Simulation summary

[PBEsol on rescaled r2SCAN geometries] ScAl3 in Pm-3m, P_i, at 1 bar P2, assuming no compound formation (remark: not checked against measurements): log10 of the solubility in P atoms per host atom (100 °C) = -15.3, log10 of the solubility in P atoms per host atom (400 °C) = -10.4, log10 of the solubility in P atoms per host atom (800 °C) = -8.1
[RPBE on rescaled r2SCAN geometries] W in Im-3m, P_i, at 1 bar P2, assuming no compound formation (remark: not checked against measurements): log10 of the solubility in P atoms per host atom (100 °C) = -70.0, log10 of the solubility in P atoms per host atom (400 °C) = -40.9, log10 of the solubility in P atoms per host atom (800 °C) = -27.3
[RPBE on rescaled r2SCAN geometries] Rh in Fm-3m, P_i, at 1 bar P2, assuming no compound formation (remark: not checked against measurements): log10 of the solubility in P atoms per host atom (100 °C) = -3.7, log10 of the solubility in P atoms per host atom (400 °C) = -4.3, log10 of the solubility in P atoms per host atom (800 °C) = -4.6
[RPBE on rescaled r2SCAN geometries] Ru in P6_3/mmc, vacancy-trapped phosphorus, vacancies in thermal equilibrium, PH3 and H2 partial pressures of 1 bar each, neglecting compound formation (remark: not checked against measurements; beyond the dilute limit, so only a formal value): log10 of the solubility in P atoms per host atom (400 °C) = -1.2, log10 of the solubility in P atoms per host atom (800 °C) = 0.2
[PBEsol on rescaled r2SCAN geometries] Ir in Fm-3m, vacancy-trapped phosphorus, vacancies in thermal equilibrium, PH3 and H2 partial pressures of 1 bar each, neglecting compound formation (remark: not checked against measurements; beyond the dilute limit, so only a formal value): log10 of the solubility in P atoms per host atom (800 °C) = -1.6
[r2SCAN] NiSi in Pnma, P_i, P kicks out one Ni and occupies its site, PH3 and H2 partial pressures of 1 bar each, neglecting compound formation (remark: not checked against measurements): log10 of the solubility in P atoms per host atom (100 °C) = -36.2, log10 of the solubility in P atoms per host atom (400 °C) = -19.9, log10 of the solubility in P atoms per host atom (800 °C) = -12.2